r²SCAN predicts that Mn substituting for Mo (next to 4 Mo and 4 Nb) in TaNb2Mo3 (space group Cmmm) (1 in 12) has an a of 3.208 Å, a lattice parameter b of 4.612 Å, a lattice parameter c of 13.37 Å, an average distance from the dopant site to its 8 nearest neighbors of 2.752 Å and a ΔV_atom/V_atom of -1.062 %.

r²SCAN predicts that Cr₂Y₂CSi₂ (space group C2/m) has an a of 10.54 Å, a lattice parameter b of 3.723 Å and a lattice parameter c of 6.974 Å.

r²SCAN gives a copper dopant on a nickel site (CuNi) in Ni₂PdGe₄ (space group R-3m) (1 in 8) an a of 3.824 Å, a lattice parameter c of 25.40 Å, an average distance from the dopant site to its 8 nearest neighbors of 2.502 Å and a ΔV_atom/V_atom of 0.835 %.

HSE gives a chlorine dopant on a sulfur site (ClS) (site 6 of 7) in CdAg₄Ge₂S₇ (space group Cc) (1 in 14) an a of 17.66 Å, a lattice parameter b of 6.966 Å, a lattice parameter c of 10.73 Å, an average distance from the dopant site to its 4 nearest neighbors of 2.781 Å and a ΔV_atom/V_atom of 1.922 %.

r²SCAN gives a ruthenium dopant on a tantalum site (RuTa) (site 2 of 2) in Ta₃N₅ (tantalum(V) nitride) (space group Cmcm) (1 in 18) an a of 3.877 Å, a lattice parameter b of 10.23 Å, a lattice parameter c of 10.28 Å, an average distance from the dopant site to its 6 nearest neighbors of 2.064 Å and a ΔV_atom/V_atom of -0.374 %.

HSE predicts that an aluminum dopant on a gallium site (AlGa) (site 1 of 2) in Ga₆InP₇ (space group R3) (16.7% Al) has an a of 10.34 Å, a lattice parameter c of 9.576 Å, an average distance from the dopant site to its 4 nearest neighbors of 2.371 Å and a ΔV_atom/V_atom of 0.072 %.

r²SCAN predicts that InCuNiHf (space group P-3m1) has an a of 4.313 Å and a lattice parameter c of 7.969 Å.

r²SCAN gives a sulfur dopant on an arsenic site (SAs) (site 1 of 3) in AlGa₂In₃As₆ (space group P1) (1 in 18) an a of 5.888 Å, a lattice parameter b of 7.220 Å, a lattice parameter c of 8.361 Å, an average distance from the dopant site to its 4 nearest neighbors of 2.578 Å and a ΔV_atom/V_atom of 0.533 %.

r²SCAN gives HfTiZn2 (space group Fm-3m) an a of 6.409 Å.

r²SCAN predicts that W₂B₃ (space group Imm2) has an a of 3.035 Å, a lattice parameter b of 3.081 Å and a lattice parameter c of 10.37 Å.

r²SCAN gives a silver dopant on a tellurium site (AgTe) (site 2 of 5) in Ga₇Te₁₀ (space group R32) (1 in 20) an a of 14.57 Å, a lattice parameter c of 18.04 Å, an average distance from the dopant site to its 2 nearest neighbors of 2.513 Å and a ΔV_atom/V_atom of 0.406 %.

r²SCAN predicts that a tellurium dopant on a phosphorus site (TeP) (site 1 of 5) in BeP₂ (beryllium diphosphide) (space group C2/c) (1 in 16) has an a of 10.15 Å, a lattice parameter b of 10.16 Å, a lattice parameter c of 8.005 Å, an average distance from the dopant site to its 4 nearest neighbors of 2.460 Å and a ΔV_atom/V_atom of 3.475 %.

r²SCAN gives Sc7Co2S2 (space group Imm2) an a of 3.524 Å, a lattice parameter b of 13.64 Å, a lattice parameter c of 8.433 Å, a D_calc of 4.070 g cm⁻³, a mean NN distance of 2.617 Å and a shortest interatomic distance d_min of 2.512 Å.

r²SCAN predicts that a magnesium dopant on a tungsten site (MgW) in WGe₂ (tungsten digermanide) (space group I4/mmm) (1 in 9) has an a of 3.339 Å, a lattice parameter c of 8.256 Å, an average distance from the dopant site to its 10 nearest neighbors of 2.783 Å and a ΔV_atom/V_atom of 1.866 %.

r²SCAN predicts that a platinum dopant on a cobalt site (Pt_{Co}) in L12 Co₃V (1 in 24) has an a of 3.496 Å, an average distance from the dopant site to its 12 nearest neighbors of 2.529 Å and a ΔV_atom/V_atom of 1.786 %.

GGA-PBEsol predicts that Au5Al (space group P-62m) has an a of 4.970 Å and a lattice parameter c of 4.664 Å.

r²SCAN predicts that AlGaAs₂ (space group P-3m1) has an a of 3.782 Å and a lattice parameter c of 6.030 Å.

r²SCAN gives a selenium dopant on a magnesium site (SeMg) in karrooite (magnesium dititanate) (space group Cmcm) (1 in 6) an a of 3.737 Å, a lattice parameter b of 9.810 Å, a lattice parameter c of 10.06 Å, an average distance from the dopant site to its 6 nearest neighbors of 2.484 Å and a ΔV_atom/V_atom of 1.580 %.

HSE gives Ga₂MgGeO₆ (space group C2/c) an a of 9.103 Å, a lattice parameter b of 10.38 Å, a lattice parameter c of 5.519 Å, a D_calc of 4.646 g cm⁻³, a mean NN distance of 1.821 Å and a β angle of the conventional unit cell of 114.4 deg.

GGA-PBEsol gives Se substituting for I (site 1 of 2) in CsCrI3 (space group Pbcn) (1 in 24) an a of 7.923 Å, a lattice parameter b of 13.81 Å, a lattice parameter c of 6.666 Å, an average distance from the dopant site to its 2 nearest neighbors of 2.426 Å and a ΔV_atom/V_atom of -0.878 %.

r²SCAN predicts that Ba5Bi2P (space group P-1) has an a of 8.122 Å, a lattice parameter b of 9.288 Å and a lattice parameter c of 10.36 Å.

r2SCAN+D3(BJ) predicts that Mo₂S₂SeTe (space group P3m1) has an a of 3.289 Å and a lattice parameter c of 12.87 Å.

HSE predicts that a vanadium dopant on a niobium site (site 2 of 2) in Nb₂GeO₆ (space group Cc) (1 in 8) has an a of 16.74 Å, a lattice parameter b of 4.839 Å, a lattice parameter c of 5.557 Å, an average distance from the dopant site to its 6 nearest neighbors of 1.936 Å and a ΔV_atom/V_atom of -1.431 %.

r²SCAN gives CrIr3 (space group Pm-3m) an a of 3.806 Å. Experimentally, it has a = 3.801 Å (α', ordered Cu3Au type).